According to SevenNet-0 (machine-learned potential), FeCo2Pt3Ni2 (110) in P4mm (7.6 Å thick layer) has a surface energy γ of 1.87 J m-2.
At the PBEsol level, Bi at the Si position (Bi(Si)) in MgAg2SiS4 in I-42m (substitution level 1/4) shows a substitutional energy of 2.50 eV.
At the r²SCAN level, a neutral C vacancy (Vac(C)) (site 3 of 5) in V2WTa2C5 in R3m (40 atoms per supercell) shows a mean outward relaxation of the nearest neighbours around the defect of 0.067 Å and a maximum atomic displacement in the host lattice of 0.116 Å.
At the MACE-MPA-0 (machine-learned potential) level, the (100) surface of InGa4As2Sb3 in I-4m2 (6.4 Å film) shows a surface energy γ of 0.44 J m-2.
At the HSE06 level, Cd2SnSiP4 (100) in I-4 (5.8 Å thick layer) shows an average nearest-neighbor distance of 2.361 Å, a separation of the film's two opposite outermost atomic planes of 5.361 Å and a smallest interatomic separation of 2.238 Å.
At the HSE06 level, MnZnF4 in P21/c (remark: not the ground state) shows an E_form of -2.71 eV/atom.
At the r²SCAN level, gallium sesquisulfide in I41md shows a Hill-averaged shear modulus GH of 21.84 GPa, a Young's modulus (Voigt–Reuss–Hill average) of 53.95 GPa, an elastic stiffness c11 of 85.85 GPa, an elastic stiffness c12 of 13.67 GPa, an elastic stiffness c13 of 13.02 GPa and an elastic stiffness c33 of 58.97 GPa.
According to HSE06, a slab cut parallel to the (110) plane of HfTiMoNi (~9 Å thick) has a work function φ of 4.34 eV.